Simulation summary

- Cu2InAlTe4 in I-42m, #121: PET-OMAD-S (machine-learned potential) heat of formation -0.24 eV atom⁻¹